Simulation summary

A random mixed crystal of SrSn0.25Zr0.75O3 (#140) was studied in r²SCAN (remark: The cell didn't keep the structure that is given, since the atoms of one kind of site moved 0.35 Å together, so its values are those of a distorted form), where its mean atomic volume equals 14 Å³/atom.

Within r²SCAN, the orthorhombic Er1 Rh3 Si2 (110) surface (#74) (terminated by half a layer of Si, with Rh beneath) is found to have a surface energy averaged over both terminations of 2.21 J m-2 and an azimuthally averaged mean surface stress (tensile > 0) of 1.2 N/m.

the C54 RuAl2 (111) surface (Al-terminated, with Al and Ru beneath) was studied in r²SCAN, where its isotropic surface stress f (tensile positive) equals 3.4 N/m.

A chlorine dopant on an oxygen site in trigonal Fr3 Lu1 O8 P2 (#164) (Wyckoff 2d, x = 1/3, y = 2/3, z = 0.87, chemical potentials most favourable to this defect) was studied in r2SCAN with HSE06 band edges, where its E_form (EF at midgap) equals 1.86 eV.

Li on Zn's site in CuZn3InS5 (P1) (site 1a at 0.99 0.4 0.79) was studied in r2SCAN with HSE06 band edges, where its acceptor level (0/-) above Ev equals 0.14 eV and its acceptor level (0/-) below Ec equals 2.04 eV.

Within DD-RSH-CAM, a lithium dopant on a magnesium site in monoclinic Mg6 S5 Se1 (#12) (crystallographic site 4i, (x, y, z) = (0.26, 0, 0.75)) (remark: further charges may be stable) is found to have a transition level (+/-) above Ev of 0.49 eV and a transition level (+/-) below Ec of 3.64 eV.

Within r2SCAN+U, a neutral oxygen-site vacancy in triclinic O18 Sr1 V13 (#1) (under O-rich growth conditions, 1a site at x = 0.04, y = 0.46, z = 0.68) is found to have a Δμ_tot of 0.0 Bohr magnetons.

the tetragonal Ca2 Mn1 O4 (110) surface (#139) (terminated by half a layer of O, with Ca2MnO2 beneath, from the bulk band edges) was studied in HSE, where its ionization potential equals 7.0 eV.

An indium-site vacancy in Ruddlesden–Popper BaLa2In2O7 (in the growth regime where the defect forms most readily) was studied in r2SCAN with HSE06 band edges, where its defect formation energy at the valence band maximum (q = +3) equals 2.65 eV, its defect formation energy at the valence band maximum (q = +2) equals 3.11 eV, its defect formation energy at the valence band maximum (q = +1) equals 3.73 eV, its defect formation energy at the valence band maximum (q = 0) equals 4.78 eV, its defect formation energy at the valence band maximum (q = -1) equals 6.11 eV and its defect formation energy at the valence band maximum (q = -2) equals 6.94 eV.

Within r²SCAN, Ge on Si's site next to Si on C's site in 4H-SiC (P63mc) (remark: Ge_Si–Si_C(0) can rearrange into a lower defect) is found to have an association energy for Ge_Si^0 + Si_C^0 → (Ge_Si-Si_C)^0 (positive if bound) of 0.12 eV.

Within r²SCAN, the orthorhombic Al3 Au2 Hf1 Ir1 Zr2 (011) surface (#38) (Au-terminated, with Zr beneath) is found to have a vacuum work function of 4.3 eV.

N on O's site next to a vacancy of In in InGaZnO4 (P2/m) (an ordered alloy) was studied in HSE, where its total spin moment for q = +1 equals 1 Bohr magnetons, its total spin moment for q = 0 equals 2 Bohr magnetons and its total spin moment for q = -3 equals 1 Bohr magnetons.